DFT results

Q³ α-cristobalite SiO2(101) surface (4.9 SiOH nm⁻²), band of the Si-O stretch of OH bonded to Si (one mode per cell) at the reacting site after the step O-H* + GaMe3 → O-GaMe2* + CH4, 1.6 nm² cell | DFT (PBEsol) (remark: such values missed their lab check in r2SCAN+rVV10; the product may have lower forms) | harmonic wavenumber 901 cm-1